r2SCAN molecular dynamics gives the recoil ejection of O from the surface of amorphous HfO2 with 6.7 OH per nm² (kick along the outward normal to the O atom, which has 3 O-Hf bonds to the surface and lies 3.17 Å below the highest atom, 1.19 nm² cell at 0 K, one trajectory after a recoil of 12.65 eV) (remark: a learned potential made the glass) a gain in potential energy (at 4.44 fs) of 1.35 eV, a gain in potential energy (at 9.31 fs) of 4.09 eV, a gain in potential energy (at 14.03 fs) of 6.21 eV, a gain in potential energy (at 20.72 fs) of 7.68 eV, a gain in potential energy (at 28.37 fs) of 8.57 eV and a gain in potential energy (at 35.28 fs) of 8.88 eV.

PBE0-D3(BJ)/SMD//B3LYP-D4 with 12 explicit outer waters predicts that the reaction [CrO2(OH)2] + C2H2O4 ⇌ [CrO2(C2O4)(H2O)2] in aqueous solution (ligand, in any protonation state: oxalate) (remark: not checked against measurements, and ωB97M-V/SMD's mean absolute error on binding constants is 2.5 log units; a species often fell apart among outer waters; a species may have a lower form) has a log10 of the equilibrium constant at 25 °C of -6.6.